Simulation summary

compound	space group	system	theory	remark	result
YIn(AsO4)2	I-4m2	-	r2SCAN	without LO-TO splitting	top zone-centre optical mode 902 cm^-1
trigonal Y<sub>2</sub>CH<sub>2</sub>	P-3m1, #164	electrons in the conduction band	r²SCAN + spin-orbit coupling	The undoped crystal's own electrons and holes change the coefficient by 10 μV/K or more up to 10²¹ per cm³ at 300 K, up to 10²¹ at 600 K and up to 10²¹ at 900 K, and the second set's often at heavier doping and lower temperature too. Those values hang on the overlap, and on giving electrons and holes the same relaxation time. r2SCAN can close a real gap. HSE06 gives these bands no gap	(S²σ/τ)_max at T = 300 K 5.5 ×10¹⁰ W/(m K² s); (S²σ/τ)_max at T = 600 K 19 ×10¹⁰ W/(m K² s); (S²σ/τ)_max at T = 900 K 33 ×10¹⁰ W/(m K² s)
monoclinic ordered CuIn<sub>0.5</sub>Ga<sub>0.5</sub>TeSe	C2, #5	p-type carriers	HSE06 + spin-orbit coupling	-	Seebeck coefficient at 300 K and a carrier concentration of 1e+18 cm⁻³ 374 μV/K; Seebeck coefficient at 300 K and a carrier concentration of 1e+19 cm⁻³ 202 μV/K; Seebeck coefficient at 300 K and a carrier concentration of 1e+20 cm⁻³ 99 μV/K; Seebeck coefficient at 300 K and a carrier concentration of 1e+21 cm⁻³ 40 μV/K
CuNiO2	C2/m	-	r²SCAN+U	-	phonon cut-off frequency ν<sub>max</sub> 591 cm^-1; frequency of the uppermost LO branch as q → 0 576 cm^-1; centroid of the phonon DOS 323 cm^-1; Debye characteristic temperature from the first moment of the phonon spectrum 620 K; largest phonon band gap 0 cm^-1; zero-point vibrational energy 60.1 meV atom⁻¹